First-principles data

BaLaGaO4 (P212121) by r²SCAN => maximum squared thickness-shear coupling factor 0.0 %, maximum effective transverse piezoelectric stress constant of a clamped thin film 0.09 C/m², (e31,f²/ε)_max 0 GPa